According to PBEsol, HfFeSe (F-43m) has a DOS at the Fermi level of 0.097 states/eV per atom.
According to WC, a neutral Mg vacancy (site 2 of 2) in Mg3ZnO4 (R-3m) (32-atom cell) (remark: doubtful) has a net spin magnetic moment per cell of 1.925 Bohr magnetons.
Measurements on bulk Ga0.2In0.8Sb (alloy, F-43m) find a band gap of 0.23 eV (polycrystal, 300 K, electrical and optical). At the r2SCAN level, the (11-20) surface of GaIn4Sb5 (R3m) (4.6 Å thick) shows a computed band-gap energy of 1.26 eV.
At the PBE+D3 level, Zn_Al in AlInPSb (Pmm2) (1/8 substitution) shows a computed highest occupied to lowest unoccupied eigenvalue gap of 0.000 eV.
At the PBEsol level, Vac_Si^{0} (site 1 of 2) in GeHfO8Si2 (C2) (periodic cell with 24 atoms) shows a net spin magnetic moment per cell of 4 Bohr magnetons and a largest local spin magnetic moment μ_spin of 0.573 Bohr magnetons.
According to PBEsol, Ga_Mg in Al3Mg (Cmmm) (1/8 substitution) (remark: doubtful) has a mean density of states in a window of roughly ±0.4 eV centred on EF of 0.347 states/eV per atom.
According to AM05, the (11-20) surface of HfMoN2 (P-6m2) (7.2 Å thick) has an electron work function of 2.94 eV.
According to LDA, a 2D form of MoSSe (C2/m) (1-layer slab) has an ionization potential of 5.87 eV.
According to WC, Al5As12Ga4In3 (P1) (remark: doubtful: it includes the strain energy of another functional's geometry) has a formation energy referenced to the Cm phases of In2GaAs3 and Al2GaAs3 of 3.131 meV atom⁻¹.
At the PBEsol level, wulfenite (MoO4Pb) shows a conduction-band effective mass of 0.96 m0.
According to MACE-MPA-0 (machine-learned potential), CoMn2Ni (P4/mmm) has a Hill-averaged shear modulus GH of 82.82 GPa, an E_Hill of 212.2 GPa, a stiffness matrix element C11 of 215.6 GPa, a stiffness matrix element C12 of 143.0 GPa, a stiffness matrix element C13 of 125.9 GPa and a stiffness matrix element C33 of 231.2 GPa.
At the PET-OMAD-S (machine-learned potential) level, Ge2P4Si (P21/m) shows a cell volume per atom of 22.2 Å^3/atom.
According to PBEsol, Mg_Si (site 2 of 4) in CSi7 (P-4m2) (1/28 substitution) (remark: doubtful) has a mean density of states in a window of roughly ±0.4 eV centred on EF of 0.151 states/eV per atom.
At the HSE06@PBE level, the (001) surface of GeSi3O8 (Immm) (9.2 Å film) shows a computed band-gap energy of 3.96 eV.
At the LDA level, Si_N in wurtzite FH4N (1/6 substitution) shows a substitutional energy of 7.03 eV.
According to PBE, the (0 0 1) surface of MoSi4W (I41/amd) (7.8 Å thick) has an electron work function of 4.49 eV.
At the PBE+D3(BJ) level, Vac_Mg^{0} in cubic perovskite F3MgRb (Pm-3m) (periodic cell with 40 atoms) shows a computed largest energy gap near the Fermi level of 7.454 eV and a computed highest occupied to lowest unoccupied eigenvalue gap of 0.000 eV.
At the PBEsol level, a sheet of C shows an a of 2.461 Å, a mean distance to the closest neighbouring atom of 1.421 Å, a vertical distance between the top and bottom atoms of 0.000 Å and a mean interatomic distance between carbon and its 3 nearest neighbouring atoms of 1.421 Å.
At the r2SCAN level, a thin film exposing the (110) face of BiNa (roughly 12 Å in thickness, corresponding to a {100} face of the cubic parent) (remark: doubtful) shows a mean density of states in a window of roughly ±0.2 eV centred on EF of 0.598 states/eV per atom.
At the r2SCAN+rVV10 level, Se_Te^{0} in a sheet of GaInSeTe (periodic cell with 36 atoms) (remark: doubtful) shows a conduction band minimum below the vacuum level of 4.39 eV.
At the PBE level, the (1 1 1) surface of L12 Au3Ni (9.2 Å thick) (remark: doubtful: it includes the strain energy of another functional's geometry) shows a surface energy per unit area of 0.83 J/m^2.
In experiments on Mo (Im-3m), the shear modulus is 125 GPa (polycrystal, 293 K), the Young's modulus is 317 GPa (bcc, 293 K), the C11 is 463.7 GPa (single crystal, 273 K), the C12 is 168 GPa (single crystal, 298 K), the C44 is 110 GPa (bcc, single crystal, 298 K) and the Poisson's ratio is 0.3. According to PET-MAD-S 1.6 (machine-learned potential), Mo (Im-3m) has a Hill-averaged shear modulus GH of 102.1 GPa, an E_Hill of 256.1 GPa, a stiffness matrix element C11 of 309.4 GPa, a stiffness matrix element C12 of 106.3 GPa, a stiffness matrix element C44 of 102.4 GPa and a ν (Hill average) of 0.255.
At the PBEsol level, Ba4GeSi7 (C2) shows a density ρ of 4.495 g/cm^3, a mean distance to the closest neighbouring atom of 2.669 Å, an a of 6.537 Å, a lattice parameter b of 14.15 Å, a unit-cell parameter c of 6.539 Å and a lattice parameter β (conventional cell) of 90.97 degrees.
According to PBEsol, the (10-10) surface of AlAs6Ga3In2 (P31m) (18.4 Å thick) has a conduction band minimum below the vacuum level of 4.18 eV.
According to PBE, the (010) surface of TaW2CN2 (Amm2) (13.2 Å film) has an electron work function of 4.60 eV.
As measured, O2Sn (P42/mnm) has an ionisation energy of 7.9 eV (valence band maximum relative to vacuum). According to PBE+D3(BJ), the (1 0 1) surface of rutile O2Sn (10.8 Å thick) has an ionization potential of 7.05 eV.
According to PBE, Al5InY2 (I4/mmm) has a formation energy from the elements of -0.40 eV per atom.
At the r2SCAN level, the (0 0 1) surface of rutile O2V (7.0 Å thick) shows a mean density of states in a window of roughly ±0.2 eV centred on EF of 0.335 states/eV per atom, a spin polarization near EF of 99.85 % and a largest local spin magnetic moment μ_spin of 0.991 Bohr magnetons.
When GaTe (layered, C2/m) is measured, the band gap is 1.8 eV (0 K). According to HSE06@PBE, epsilon-GaTe (P-6m2) has a computed band-gap energy of 0.67 eV.
At the vdW-DF-cx level, HfTeS2 (P21/m) shows a computed band-gap energy of 0.00 eV.
According to MACE-MPA-0 (machine-learned potential), the (0 1 0) surface of O8TiVW2 (Cmmm) (3.4 Å thick) has a surface energy per unit area of 0.86 J/m^2.
According to PBE, ZnHgCd2Te4 (C2) (remark: doubtful: it includes the strain energy of another functional's geometry) has a formation energy referenced to the I-42d phases of ZnCdTe2 and HgCdTe2 of 2.647 meV atom⁻¹.